At the r²SCAN + harmonic transition-state theory level, O-vacancy defect near the interface of an amorphous La2O3 film on amorphous SiO2 (6.1 Å into the amorphous La2O3 from interface 1, total charge +2, reaction: H in the O vacancy + H on a nearby anion → the vacancy + H2) (remark: one path at one site in one model; only H's modes are counted, with one too many at the saddle; no tunnelling; not checked against measurements) shows a forward-rate isotope ratio, H over D, at T = 125 °C of 1.1 and a forward-rate isotope ratio, H over D, at T = 400 °C of 1.0.

According to r²SCAN + harmonic transition-state theory, a Si dangling bond (backed by two Si and one Ge, a centre of the Pb family) near the interface of SiO2 on Si0.5Ge0.5(001) strained to the silicon lattice (0.9 Å into the Si0.5Ge0.5 from interface 1, total charge 0, reaction: Si-H + HF → Si-F + H2) (remark: one path at one site in one model; only H's modes are counted; no tunnelling; not checked against measurements) has a forward-rate isotope ratio, H over D, at T = 125 °C of 3.4 and a forward-rate isotope ratio, H over D, at T = 400 °C of 2.3.

According to r²SCAN + harmonic transition-state theory, an In dangling bond (backed by two P and one O) near the interface of Al2O3 on In-terminated InP(001) (0.5 Å into the InP from interface 1, the upper cation-terminated (001) face of InP against Al2O3, total charge 0, reaction: In-H → bare In + H in a nearby bond) (remark: one path at one site in one model; the bonds that change differ from those named; only H's modes are counted; no tunnelling; not checked against measurements) has a forward-rate isotope ratio, H over D, at T = 125 °C of 1.7, a forward-rate isotope ratio, H over D, at T = 400 °C of 1.5, a H/D KIE for the reverse step at 125 °C of 2.2 and a H/D KIE for the reverse step at 400 °C of 1.8.

According to r²SCAN + harmonic transition-state theory, Si dangling-bond defect of the Si_2O≡Si type near the interface of HfO2 on Si(001) (0.6 Å into the Si from interface 2, the lower (001) face of Si against HfO2, total charge -1, reaction: Si-H → H in one of that atom's back bonds) (remark: one path at one site in one model; a carrier stays in the bands, so the reacting atoms have another charge; only H's modes are counted; no tunnelling; the same calculation in HSE06 missed its lab check) has a forward-rate isotope ratio, H over D, at T = 125 °C of 1.9 and a forward-rate isotope ratio, H over D, at T = 400 °C of 1.6.

At the r²SCAN + harmonic transition-state theory level, nitrogen vacancy (V_N) in the vicinity of the HfO2/GaN(0001) interface (1.5 Å into the GaN from interface 1, the Ga face, (0001), of GaN against HfO2, total charge +2, reaction: H in the N vacancy → the vacancy + H on a nearby anion) (remark: one path at one site in one model; an end point may not be fully relaxed; the reactants have a lower arrangement; only H's modes are counted; no tunnelling; not checked against measurements) shows a forward-rate isotope ratio, H over D, at T = 125 °C of 1.7 and a forward-rate isotope ratio, H over D, at T = 400 °C of 1.5.

At the r²SCAN + harmonic transition-state theory level, a trivalent germanium center back-bonded to three silicon atoms near the SiO2/Si0.75Ge0.25(001) interface (relaxed Si0.75Ge0.25) (0.5 Å into the Si0.75Ge0.25 from interface 2, total charge 0, reaction: Ge• + HF → Ge-F + H) (remark: one path at one site in one model; the released atom ends up bonded, not free; only H's modes are counted, with one too many at the saddle; no tunnelling; not checked against measurements) shows a forward-rate isotope ratio, H over D, at T = 125 °C of 2.8 and a forward-rate isotope ratio, H over D, at T = 400 °C of 1.7.

At the r²SCAN + harmonic transition-state theory level, the oxygen vacancy near the interface between amorphous Al2O3 and ZnO(11-20) (1.7 Å into the amorphous Al2O3 from interface 1, total charge +2, reaction: H in the O vacancy + H on a nearby anion → the vacancy + H2) (remark: one path at one site in one model; only H's modes are counted; no tunnelling; not checked against measurements) shows a forward-rate isotope ratio, H over D, at T = 125 °C of 3.5, a forward-rate isotope ratio, H over D, at T = 400 °C of 2.3, a H/D KIE for the reverse step at 125 °C of 2.6 and a H/D KIE for the reverse step at 400 °C of 2.2.

At the r²SCAN + harmonic transition-state theory level, V_O close to an interface of Si(001)/SiO2/Al-doped HfO2 (0.2 Å into the amorphous HfO2 from interface 3, the second interface of SiO2 with HfO2, total charge +1, reaction: H in the O vacancy → the vacancy + H on a nearby anion) (remark: one path at one site in one model; an end point may not be fully relaxed; only H's modes are counted; no tunnelling; not checked against measurements) shows a forward-rate isotope ratio, H over D, at T = 125 °C of 2.2 and a forward-rate isotope ratio, H over D, at T = 400 °C of 1.7.